Formula & Symmetry & Case & Method & Result \\
\hline
Co$_{3}$TeCl$_{4}$ & I2$_{1}$2$_{1}$2$_{1}$ & - & r²SCAN+U & site magnetic moment (max.) 2.55 Bohr magnetons; J$_{s}$ 0.00 T; lowest energy among non-FM spin configurations, referenced to FM -44 meV per magnetic atom \\
Cs2CoVF6 & Pmma & - & r2SCAN & atomic volume 18 Å3/atom \\
PdFeP & Pnma & double counting: fixed, kelvin: 600 & PBEsol+DMFT at 600 K with a fixed double counting & magnetic-ion character at the poorer band edge in DMFT, set to 0 if gapless or if a wide band determines the gap 0.0 % \\
MoO$_{2}$Br$_{2}$ & Fmm2 & - & rev-vdW-DF2 & ρ$_{calc}$ 4.22 g/cm³; decomposition energy (negative if stable) -29 meV/atom \\